DFT results

amorphous InGaZnO4 (cooled at 270 K/ps), In atom (with a share of the trapped electrons; neighbours O at 2.02, 2.09 and 2.29 Å; nearest metal Zn at 2.68 Å; 1.43 Å from the defect) at an O vacancy (charge 0; the missing O was bonded to 1 In and 3 Zn; nearest metals In at 1.4 Å, Zn at 1.7 Å, Zn at 2.1 Å, Zn at 2.4 Å and Ga at 3.7 Å); HSE06 ΔSCF on r2SCAN geometries (remark: not checked against measurements; a learned potential made the glass); core-level In 3d binding-energy shift (relative to its element's mean in the defect-free film): 0.37 eV